Simulation summary

## PbGe5C2 [P3m1], at 1.5 GPa
rev-vdW-DF2 results
near-Fermi-level density of states (DOS, window half-width ≈ 0.4 eV): 0.200 states/eV per atom

## NbMoGe2Si2 [Pm], +1.5% biaxial strain in the (001) plane
DFT (PBE) results
near-Fermi-level density of states (DOS, window half-width ≈ 0.4 eV): 0.361 states/eV per atom
E_strained − E_unstrained: 7.054 meV atom⁻¹
average in-plane stress (tensile positive): 4.656 GPa

## Fe2MnNi3B6 [Amm2]
DFT (PBEsol) results
near-Fermi-level density of states (DOS, window half-width ≈ 0.4 eV): 0.471 states/eV per atom
near-EF spin polarization: 2.47 %
maximum local spin moment: 0.777 μ_B

## TaNb5C6 [P-6], +1% (0001) biaxial strain
r2SCAN meta-GGA results
near-Fermi-level density of states (DOS, window half-width ≈ 0.4 eV): 0.493 states/eV per atom
E_strained − E_unstrained: 2.583 meV atom⁻¹
average in-plane stress (tensile positive): 3.324 GPa